First-principles data

PBE predicts that rhombohedral HfCoGe$_2$Si$_2$ in R3m (-3% equibiaxial strain in (11$\bar{2}$0), other strain components zero) has an average nearest-neighbor distance ⟨d$_{NN}$⟩ of 2.350 Å, a minimum first-shell coordination distance d$_{min}$ of Si of 2.196 Å and a first-shell Si bond distance (max.) of 2.672 Å.

PBEsol gives tetragonal Al$_2$Au in I4/mcm (at the lattice parameters of Al$_2$Cu) an average nearest-neighbor distance ⟨d$_{NN}$⟩ of 2.465 Å and a ⟨d⟩ from the Au site to its 10 NNs of 2.557 Å.